α-cristobalite SiO₂(101) surface with 4.9 single silanol groups per nm², band of the Si-O stretch of OH bonded to Si (mixed with the motion of the slab's own bonds; the higher in wavenumber of 2 such; 2 modes per cell) at the reacting site after the step O-SiMe3* + SiCl4 → O-SiCl3* + SiMe3Cl (earlier: SiMe3(NMe2) binds at O-H and loses NMe2 as HNMe2), 1.6 nm² cell
functional: r2SCAN+rVV10
remark: the product may have lower forms
mean length of the stretching bonds: 1.616 Å
Cartesian force constant between the bond's two atoms (along the bond): 28.7 eV/Å²
share of the named motion in the band: 65 %

polar orthorhombic hafnium(IV) oxide (Pca2₁, no. 29), Ta incorporated on the Hf sublattice paired with Al incorporated on the Hf sublattice (Ta_Hf–Al_Hf), charge +1, spin 1/2, about C1 symmetry, nucleus: O with 1 Al at 1.95 Å and 2 Hf at 2.33 to 2.46 Å, with the most spin
functional: r2SCAN on HSE06 geometries
remark: the electron may be partly the host's own; in a test radical the isotropic part was over 25% off the all-electron value
isotropic ¹⁷O hyperfine coupling a: -89.8 MHz
axial ¹⁷O hyperfine coupling b (A∥ = a + 2b): -109 MHz